Computed values

the reaction AlCl3* → AlCl2* + Cl* on Al-terminated RuAl(100) precovered with 2.5 Me-amd per nm² (1.61 nm² cell, Me-amd: N,N'-dimethylacetamidinate) was studied in RPBE//rev-vdW-DF2 (remark: the barrier may be too high, as the path starts above the reactants' lowest state; the saddle has no imaginary mode on a rigid slab), where its E_a,app (from the gas-phase reactant) equals 0.12 eV.

Within TASK, H interstitial near the o-HfO₂(100)/a-SiO₂ interface (3.5 Å into the orthorhombic HfO2 from interface 1, bonded to 1 O at charge +1, bonded to 3 Hf at charge -1) (remark: one site in one model; the H stays a proton, with its electrons on the stack's own atoms; the same calculation in HSE06 missed its lab check) is found to have a defect effective U parameter centered on charge state 0 of -3.41 eV.

Within DD-PBE0 on HSE06 geometries, a F–H defect pair (F_O–Hᵢ) in ferroelectric orthorhombic HfO₂ (charge -1, spin 1/2, on the O site with 3 Hf at a mean 2.10 Å, about C1 symmetry, nucleus: O with 3 Hf at 2.04 to 2.14 Å and 1 H at 2.31 Å, 2.14 Å from the atom with the most spin) (remark: this charge is never the stable one; the electron may be partly the host's own) is found to have an isotropic ¹⁷O HFCC of -15.0 MHz, an anisotropic ¹⁷O hyperfine coupling constant b (A∥ = a + 2b) of -5.59 MHz, a ¹⁷O quadrupolar coupling constant C_Q of 1.74 MHz and a Voronoi spin population of the atom of 0.070 electrons.

One H2 molecule in vitreous La₂Si₂O₇ (at one cell's bottleneck, in a ring of 2 La, 3 Si and 5 O atoms, centred 1.76 Å from the nearest atom of the undisturbed glass, closest contact H to O 1.96 Å, at the transition state) was studied in r²SCAN+rVV10 (remark: a learned potential made the glass; a structure isn't fully relaxed; the top is approximate, as no saddle converged), where its total Bader charge of the molecule equals -0.02 e, its internuclear distance of the molecule's bond equals 0.740 angstrom, its maximum atomic displacement of the glass equals 0.52 angstrom and its ΔE_strain of the amorphous host equals 0.39 eV.